DFT results

Calculations on the strontium aluminum germanide SrAlGe (#187) (relaxed using the r2SCAN functional) with LAK (remark: the lattice has imaginary phonons at 295 K in one or more functionals) yield a G/A (ballistic) across (0001) of 0.293 ×10¹⁵ S/m², a G/A (ballistic) across (10-10) of 0.404 ×10¹⁵ S/m², a G/A (ballistic) across (11-20) of 0.401 ×10¹⁵ S/m² and a G/A (ballistic) across (10-11) of 0.373 ×10¹⁵ S/m².
Calculations on the gas-phase dissociative electron attachment e⁻ + Mg(NH2)(NEtMe) → Mg(NH2) + NEtMe⁻ with PBE0-D3(BJ)//ωB97X-D3(BJ) (remark: not checked against measurements) yield a thermochemical reaction threshold ΔE(0 K) of 2.26 eV.
Calculations on the Xe + Au system (two neutral atoms in free space) (lowest-lying state found, measured from the free-atom dissociation limit) with scalar-relativistic MP2 (remark: not checked against measurements) yield an interaction energy ΔE_int at 0.45 Å of 6315.3 eV, an interaction energy ΔE_int at 0.5 Å of 4581.3 eV, an interaction energy ΔE_int at 0.6 Å of 2574.5 eV, an interaction energy ΔE_int at 0.7 Å of 1494.6 eV, an interaction energy ΔE_int at 1 Å of 361.0 eV and an interaction energy ΔE_int at 1.1 Å of 230.2 eV.
Calculations on the Sc-Ni-Sn compound ScNiSn (#62) (at the r2SCAN equilibrium geometry, lattice constants ordered b < a < c) with r²SCAN yield a G/A (ballistic) across (001) of 0.318 ×10¹⁵ S/m², a G/A (ballistic) across (100) of 0.422 ×10¹⁵ S/m², a G/A (ballistic) across (010) of 0.509 ×10¹⁵ S/m², a G/A (ballistic) across (110) of 0.481 ×10¹⁵ S/m², a G/A (ballistic) across (101) of 0.390 ×10¹⁵ S/m² and a G/A (ballistic) across (011) of 0.472 ×10¹⁵ S/m².
With HSE, we obtain for a nitrogen–tin defect pair (NSi–SnSi) in diamond cubic elemental silicon (lowest-energy configuration for each charge state) a lowest principal elastic dipole moment at charge 0 (positive sign: defect expands the lattice) of -11.3 eV, an intermediate principal elastic dipole component, charge 0 (sign convention: positive = expansive) of -11.3 eV and a maximum eigenvalue of the elastic dipole tensor Pij for q = 0 (positive = expansive) of 0.4 eV.
With GGA-PBEsol, we obtain for monoclinic P21/c ZrO2 co-doped with Ba (6.25%) and W (6.25%) on the cation sublattice (zero stress, one Zr28Ba2W2O64 special quasirandom structure (SQS)) an average low-frequency dielectric constant at constant strain of 25.0, a lowest eigenvalue of the clamped static dielectric tensor of 20.7, an intermediate principal static κ at fixed strain of 26.3 and a largest principal static εr at constant strain of 28.0.
Calculations on the reaction Ru(EtCp)2(g) + SiHCl3(g) → RuSi(s) + 2 cyclo[C(CHCH3)CHCHCHCH](g) + 3 HCl(g) with rev-vdW-DF2 (remark: this method missed its lab check, putting depositions too far uphill) yield an electronic energy of reaction of 3.46 eV, a ΔrG at 200 °C, pi = 1 bar for every gas of 0.86 eV, a ΔrG at 300 °C, pi = 1 bar for every gas of 0.38 eV and a ΔrG at 400 °C, pi = 1 bar for every gas of -0.09 eV.
Calculations on gaseous AlMe(tBu) (name: (tert-butyl)(methyl)aluminium) with ωB97M-V//ωB97X-D3(BJ) yield a change in cation energy upon geometry optimization from the neutral structure of -0.78 eV and a ΔE_relax (anion, neutral geometry → anion geometry) of -0.27 eV.
With ωB97M-V//ωB97X-D3(BJ), we obtain for the gas-phase dissociation HfCpF2⁺ → HfCpF + F⁺ (remark: not checked against measurements; spin-contaminated) a dissociation energy (T = 0 K) of 17.43 eV.
Calculations on Ag on In's site in bixbyite In2O3 (Ia-3) (charge +2, on the In site with 6 O at 2.18 Å, atom: In with 6 O at 2.12 to 2.29 Å, 3.4 Å from the defect) with HSE06 ΔSCF on r2SCAN geometries (remark: such values missed their lab check, which had only other elements) yield an In 3d binding energy shift with respect to the corresponding site in the pristine bulk of 0.74 eV and an In 3d core-level binding energy shift relative to the average over In sites in the perfect crystal of 0.76 eV.
Calculations on carbon displaced off-center from the silicon lattice site in rhodium silicide Rh2Si (#62) with RPBE (remark: not checked against measurements) yield a formation energy relative to the most stable C site in the extreme Rh-rich limit, where a native defect has zero formation energy of 0.00 eV, a formation energy relative to the most stable C site in the extreme Si-rich limit, where a native defect has zero formation energy of 1.20 eV and a formation energy relative to the most stable C site, at the midpoint of the chemical potential range of 0.00 eV.
With r2SCAN+rVV10, we obtain for an M-phase (P21/c) HfO2 (001) film with 2 layers of metal ions and vacuum on both sides (26 Å² surface cell, 2 H2O added to each of the top and bottom faces) (remark: not checked against measurements; sensitive to the arrangement of H) a vacuum-level difference ΔE_vac between the two sides (absolute value) of 0.00 eV and an ionization energy shift with respect to the bare film (referenced to the bulk band edge, average of both faces) of -1.12 eV.
Calculations on the reaction [C2H5S]* + MoCl5 → Cl* + [C2H5S]MoCl4 at a full inhibitor layer of ethanethiol (bound by EtSH → C2H5S* + ½ H2; 5.9 per nm²) on bare Mo(110) (1.54 nm² cell) with r2SCAN+rVV10 (remark: not checked against measurements; from a constrained structure, not a true saddle; the products lie above the transition state; the top may be a constrained point on the way into the layer) yield a transition-state energy relative to the separated reactants of -0.97 eV.
Calculations on an N atom (bonded to 2 C and Si) of intact adsorbed SiH3(NiPr2) on bare Cu(111) surface (areal coverage of 1.14 per square nanometer) with RPBE ΔSCF on r2SCAN+rVV10 geometries (remark: not checked against measurements; at best metastable, as a reacted form is lower) yield a N 1s XPS chemical shift vs. N bonded to 2 C and Si in the free SiH3(NiPr2) molecule, corrected by adding the work function of the surface without the adsorbate of -0.88 eV.
With GGA-PBEsol, we obtain for wurtzite AlN with Zn on 8.33% of the cation sites and Si on 8.33% of the cation sites ((0001) film at -2% biaxial strain, one quasi-random Al40Zn4Si4N48 cell) (remark: the same calculation in r2SCAN+rVV10 missed its lab check) an electronic dielectric constant in the basal plane of 4.65 and an electronic contribution-only relative permittivity ε∞,33, 3 ∥ c of 4.97.
Calculations on the dissociation of an isolated MoH(CO)3 molecule into Mo(CO)3 and H⁻ upon capture of a free electron with r2SCAN-D4//ωB97X-D3(BJ) (remark: not checked against measurements) yield a thermochemical reaction threshold ΔE(0 K) of 1.04 eV.
With PBEsol ΔSCF on r2SCAN+rVV10 geometries, we obtain for a surface F atom (bonded to Al; accepting an H bond from F; 0.4 Å above the adsorbate-free surface's top heavy atom) beside intact adsorbed HF on a-Al2O3 with F coverage of 7.2 nm⁻² (areal coverage of 0.90 per square nanometer) (remark: its lab check passed, but had no case like this; one small patch, and a learned potential made the glass; the surface is metastable, as it has a lower form; at best metastable, as a reacted form is lower; a bond of the surface opens) a F 1s core-level binding energy (CLBE, from the surface's pre-adsorption vacuum level, aligned to one measured peak) of 692.59 eV.
With r2SCAN+rVV10, we obtain for the band of the O-H stretch of hydrogen-bonded OH bonded to Si (the higher in wavenumber of 2 such; one mode per cell) at the reacting site after the step O-H* + Hf(OMe)4 → O-Hf(OMe)3* + MeOH on (101)-oriented alpha-cristobalite SiO2 with 4.9 Q3 Si-OH surface sites per nm² (slab model with a cell area of 1.6 nm²) (remark: the product may have lower forms) a ⟨d⟩ of the stretching bonds of 0.982 angstrom, a k∥ (Cartesian, interatomic, along the bond) of 40.2 eV/Å² and a hydrogen-to-oxygen distance in the hydrogen bond of 1.80 angstrom.
With harmonic transition-state theory on optB88-vdW//rev-vdW-DF2, we obtain for the reaction SiH3Cl* → SiH3* + Cl* on Si/Ti-terminated C54-TiSi2(131) (axes a < b < c) (remark: the same calculation in rev-vdW-DF2 missed its lab check on barriers; it probably has a faster way to split) a log10 k_fwd (s⁻¹) at 200 °C of 10.8, a log10 k_fwd (s⁻¹) at 300 °C of 11.1, a log10 k_fwd (s⁻¹) at 400 °C of 11.4, a log10 of the backward rate constant in site⁻¹ s⁻¹ at 300 °C and unit coverages of 1.3 and a log10 γ at 300 °C, γ = reaction probability per gas-surface collision of 0.0.
With r2SCAN on r2SCAN+rVV10 geometries, we obtain for a surface O atom (bonded to 2 Ga, and to Mo of the adsorbate; 1.9 Å below the adsorbate-free surface's top heavy atom) beside the adsorbed product of the step O-H* + MoO2Cl2 → O-MoO2Cl* + HCl on hydroxyl-terminated beta-Ga2O3 (010) surface carrying 5.8 OH/nm² at terminal sites and 5.8 OH/nm² at bridging sites (areal coverage of 0.73 per square nanometer) (remark: the product may have lower forms) a Bader atomic charge q(O) in the electronic ground state of -1.20 e and a Q_Bader of O (final state, incl. core-hole charge) of -0.76 e.
Calculations on the reaction OH(surface) + 1/2 Cl2(g) → Cl(surface) + 1/2 O2(g) + 1/2 H2(g) on hydroxylated rutile SnO2(110), with 4.7 terminal OH and 4.7 bridging OH per nm², after replacing 0.8 OH per nm² by Cl (1.29 nm² cell) with HSE06//r2SCAN+rVV10 (remark: not checked against measurements; sensitive to the slab's thickness) yield an average ΔE of reaction over the coverage range from zero to the present coverage of 1.25 eV.
Calculations on a Ga atom (bonded to 4 O; 2.75 Å from the defect) at interstitial H (charge -1; as H on metal; nearest metals Zn at 1.7 Å, In at 1.9 Å, Zn at 2.6 Å, Ga at 2.8 Å and Ga at 3.0 Å) in amorphous InGaZnO4 quenched at 270 K/ps with LAK on r2SCAN geometries (remark: such values missed their lab check; a learned potential made the glass; usually not the lowest form at this charge) yield a nuclear quadrupole coupling constant C_Q of ⁷¹Ga of 13.6 MHz.
Calculations on dissociation of adsorbed SiH2Cl2 into adsorbed SiHCl2 and an adsorbed H atom on Si-terminated PtSi(011) (axes b < a < c) with harmonic transition-state theory on rev-vdW-DF2 (remark: this method missed its lab check on barriers) yield a log10 k_fwd (s⁻¹) at 200 °C of 9.2, a log10 k_fwd (s⁻¹) at 300 °C of 9.7, a log10 k_fwd (s⁻¹) at 400 °C of 10.1, a log10 of the backward rate constant in site⁻¹ s⁻¹ at 300 °C and unit coverages of -1.1 and a log10 γ at 300 °C, γ = reaction probability per gas-surface collision of -3.1.
With r2SCAN with semicore states, we obtain for an O atom (bonded to 1 Ga and 3 Zn at 1.87 to 1.98 Å) in amorphous InGaZnO_x (In/Ga/Zn molar ratio 1/3/2) (pristine structure from quench run 1) (remark: such values missed their lab check; a learned potential made the glass) a C_Q(¹⁷O) of 2.12 MHz.
With HSE06 (partly with r2SCAN force constants) + T-matrix and Boltzmann transport, we obtain for a molybdenum-for-silicon substitution (MoSi) in 4H-carborundum (4H structure, k site of the Si sublattice, charge state 0, 2S = 2, n_def = 1e20 cm⁻³, isotropic average) (remark: the same calculation in r2SCAN missed its lab check; leaves out scattering by the defect's spin or reorientation; from a small supercell, whose images affect the defect strongly) a lattice thermal conductivity κL at room temperature for a boundary mean free path of 20 nm of 26.5 W/mK, a lattice thermal conductivity κL at room temperature for a boundary mean free path of 100 nm of 57.1 W/mK and a lattice thermal conductivity κL at room temperature for a boundary mean free path of 1000 nm of 92.6 W/mK.
With r2SCAN-D4/SMD//B3LYP-D4, we obtain for Si–Si scission by aqueous NH4⁺/HF2⁻ in SiH(SiH3)2-SiH3 (Si cluster model) (3 more waters included explicitly, 1 mol dm⁻³ etchant with its components already associated, proceeds associatively) (remark: this method missed its lab check) a ΔG of the reactant complex vs. separated reactants (25 °C) of 27.8 kJ/mol, an activation free energy from the separated reactants to the first transition state (Si–F bond formation) at 25 °C of 86.8 kJ/mol, a G_rel of the intermediate (adduct, 25 °C, separated reactants as reference) of 71.7 kJ/mol, a G(TS2) − G(separated reactants) for Si–Si breaking with 2 H transfers at 25 °C of 120.6 kJ/mol and a product-complex free energy at 25 °C, referenced to the free reactants of -26.2 kJ/mol.
With B2GP-PLYP-D3(BJ)//ωB97X-D3(BJ), we obtain for the gas-phase ion-pair formation e⁻ + AlMe2(NHtBu) → AlMe(NHtBu)⁺ + CH3⁻ + e⁻ (remark: not checked against measurements) a thermochemical reaction threshold ΔE(0 K) of 9.36 eV.
With rev-vdW-DF2, we obtain for the transition state for diffusion of C into the Ru(0001) surface (1.7 C atoms/nm², between its most stable site up to 2.15 Å deep and that 2.15 to 4.3 Å deep) a height of the carbon atom over the uppermost atoms of the pristine surface of -2.02 angstrom, a d_min(C–Ru) of 1.82 angstrom and a Bader charge of the carbon atom of -0.54 e.
Calculations on a shorted capacitor of polar (Pca21) Hf0.5Zr0.5O2 (001) between W(110) electrodes (8 cation planes thick, ordered alloy, bcc W strained to fit the film, abrupt single-domain model, polarization counted from cubic fluorite, with 1 O added for each outermost cation at its top interface) with r2SCAN+rVV10 (remark: not checked against measurements; such voltages were far off in lab checks, mostly with the wrong sign) yield an internal bias voltage at zero displacement field (top minus bottom electron barrier height) of 0.07 V.
Calculations on solid Hf(C17H33N2Si2)(Me) (C17H33N2Si2 has SMILES CC(C)(C)[N-][Si](C)(C)c1cc[c-]([Si](C)(C)[N-]C(C)(C)C)c1) (hypothetical P21/c molecular crystal with 4 formula units in the primitive cell, packing taken from the Zr analog) with PBE0-D4//rev-vdW-DF2 (remark: the same calculation in rev-vdW-DF2 missed its lab check on differences between like compounds) yield a sublimation energy excluding zero-point and thermal contributions of 103.1 kJ/mol, a Δ_subH at 298 K (approximated by static Δ_subE − 2RT) of 98.2 kJ/mol and a D4 dispersion correction to the static sublimation energy of 122.2 kJ/mol.
Calculations on interstitial Mo in B-Nb2O5 (C2/c) with DD-RSH-CAM (remark: a lower state may be missing; a further charge may be stable; this method missed its lab check) yield a max. stable charge state q of 6 e and a lowest charge state that is stable of 0.00 e.
Calculations on the F + Nb system (two neutral atoms in free space) (lowest-lying state found, measured from the free-atom dissociation limit) with scalar-relativistic LDA (remark: not checked against measurements) yield an interaction energy ΔE_int at 0.5 Å of 748.1 eV, an interaction energy ΔE_int at 0.6 Å of 419.7 eV, an interaction energy ΔE_int at 0.7 Å of 233.0 eV, an interaction energy ΔE_int at 0.8 Å of 130.6 eV, an interaction energy ΔE_int at 0.9 Å of 74.50 eV and an interaction energy ΔE_int at 1 Å of 42.67 eV.